{"compound": "diamond cubic Si", "space_group": "Fd-3m", "system": "Zn on Si's site next to interstitial Fe, charge -1, spin 3/2, about C3v symmetry, nucleus: Si with 4 Si at 2.34 to 2.39 Å and 1 Fe at 2.46 Å, 2.46 Å from the atom with the most spin, mean of 3 alike", "method": "PBEsol on HSE06 geometries", "atomic spin population (Voronoi partitioning) [electrons]": 0.049}